First-principles data

MEAM (force field) run on Pt3Cu (Pmmm, No. 47), under 2.5 GPa pressure (remark: without LO-TO splitting) finished: highest optical phonon frequency at Γ = 192 cm-1